First-principles data

A (100)-cut slab of Y₂RhNiAl (thickness ≈ 8 Å, indices referred to the ordered cell, Ga substituted for the outermost Al) was studied in PBEsol, where its mean distance to the nearest neighbour equals 2.575 Å, its height between the outermost atoms equals 6.252 Å and its distance from a replaced site to the nearest atom of the rest of the film equals 2.431 Å. Zr₄GeC₂S in P-6m2 was studied in PET-OMAD-S (machine-learned potential), where its lowest optical phonon at the zone centre (negative if imaginary) equals 89.73 cm⁻¹. TaMo₅ in P-3m1 was studied in HSEsol+SOC, where its calculated band gap equals 0.00 eV. A neutral O interstitial in Ba4Sn2Bi5 in P-1 (33-atom cell, from the pure elements) was studied in MACE-MPA-0 (machine-learned potential), where its defect formation energy equals -3.37 eV. Within SOGGA, a neutral bismuth vacancy defect in Ca₂SnBi₄ in I4/mmm (28-atom supercell, elemental reference states) (remark: doubtful: it includes the strain energy of another functional's geometry) is found to have a defect formation energy of 1.11 eV. A neutral Sb vacancy (site 4 of 4) in Ga7PAs2Sb4 in Imm2 (28-atom cell, from the pure elements) was studied in MS-B86bl (remark: doubtful: it includes the strain energy of another functional's geometry), where its defect formation energy equals 2.38 eV. Ti4Pt4GeSi3 in I-42m was studied in HSE06, where its calculated widest gap near the Fermi level equals 1.665 eV and its calculated gap between filled and empty levels equals 1.665 eV. Within rVV10, a neutral Se-on-Te antisite in TaWSe3Te in Imm2 (24-atom cell) is found to have a density of states within about 0.4 eV of the Fermi level of 0.475 states/eV per atom. The (11-20) facet of MnPdS₂ in R-3m (t_film = 9.3 Å) was studied in PBEsol, where its calculated band gap equals 0.00 eV. Neutral interstitial nitrogen in Mg₁₄SiSb in P-6m2 (32-atom supercell, elemental reference states) was studied in SevenNet-0 (machine-learned potential), where its defect formation energy equals -1.44 eV. Within PET-MAD-S 1.6 (machine-learned potential), Ca₄Po₃Te in Pm-3m is found to have a bulk modulus of 39 GPa. Within LDA, a neutral phosphorus vacancy defect in BaMnRhP₂ in I-4m2 (periodic cell with 25 atoms) is found to have a density of states within about 0.4 eV of the Fermi level of 0.626 states/eV per atom, a spin polarisation near the Fermi level of -23.46 %, a net spin moment of the cell of 4.916 μB and a largest spin moment on one atom of 2.698 μB. Au2GeBi2 in P-1 was studied in r2SCAN, where its volume equals 24.3 Å³ per atom. Within PBEsol, antimony incorporated on the tin sublattice (4-fold site) in Sr₂Mg₄Sn₃Ge in C222 (1 out of 9) is found to have a lattice constant a of 6.677 Å, a lattice constant b of 6.657 Å, a lattice constant c of 11.90 Å, a mean distance from the doped site to its 4 nearest neighbours of 2.815 Å and a change in volume per atom of 0.253 %. Within rVV10, Al substituting for Zn (next to 2 Br and 2 Cl) in Zn2Cl3Br in Pmm2 (1 in 8) is found to have a substitution energy of 0.81 eV. Within r2SCAN, the (100) surface of Ru3Ga2Al in Cmmm (4.2 Å film) is found to have a work function of 4.65 eV. Within PET-OMat-S (machine-learned potential), ruthenium incorporated on the titanium sublattice in Rb₂TiF₅ in P4/mmm (1 out of 4) is found to have a substitution energy of 6.15 eV. Within r²SCAN+SOC, HfPt₆Ga in P4/mmm is found to have a volume of 15.5 Å³ per atom. RhPt₃Zn₄ in P4/mmm was studied in HSE06, where its density of states within about 0.4 eV of the Fermi level equals 0.160 states/eV per atom, its shear modulus (Hill average) equals 68.77 GPa, its Young's modulus (Hill average) equals 183.9 GPa, its elastic constant C11 equals 304.8 GPa, its elastic constant C12 equals 99.81 GPa and its elastic constant C13 equals 160.5 GPa. Within PBEsol, ruthenium incorporated on the copper sublattice in 3R-copper indium oxide (1 out of 7) is found to have a net spin moment of the cell of 3.074 μB and a largest spin moment on one atom of 1.595 μB. Within PBEsol, a (101)-cut slab of Ti₂WSi₂ (thickness ≈ 11 Å, indices referred to the ordered cell, Nb substituted for the outermost Ti) is found to have a work function of 4.05 eV. CuCdAlTe₃ in Cm was studied in DD-RSH-CAM, where its calculated widest gap near the Fermi level equals 1.776 eV and its calculated gap between filled and empty levels equals 1.776 eV. Within HISS, the (010) facet of In₄GaPAs₄ in Cm (t_film = 8.4 Å) is found to have an electron affinity of 3.74 eV. A neutral magnesium vacancy defect in Mg₃Y₃IrCuZn in P3 (periodic cell with 27 atoms) was studied in N12, where its density of states within about 0.4 eV of the Fermi level equals 0.777 states/eV per atom.